When In2O3 (Ia-3) with Ce on 3.12% of the In sites (9.5×10²⁰ cm⁻³) (periodic array of neutral dopants, site beside 6 O, at the undoped r2SCAN lattice, a competing form, moved to the site beside 6 O, site symmetry -3) is calculated with DFT-r2SCAN (remark: not checked against measurements), the energy relative to the preferred form with site symmetry 2 is 0.05 eV, the average Ce nearest-neighbor distance is 2.295 Å, the Ce displacement from the substitutional site is 0.00 Å and the magnetic moment per dopant atom is 0.50 μ_B.